Calculated properties

At the ωB97X-D3(BJ) level, gaseous HfH3(SH)⁺ (doublet, rearranged, cation of: trihydrido(sulfanyl)hafnium) shows a shortest d(Hf–H) of 1.794 Å and a Hf–S distance of 2.323 Å.

According to ωB97X-D3(BJ), gaseous HfH(vinyl)3⁻ (doublet, rearranged, anion of: hydridotrivinylhafnium) has a shortest d(Hf–H) of 1.935 Å and a shortest d(Hf–C) of 2.178 Å.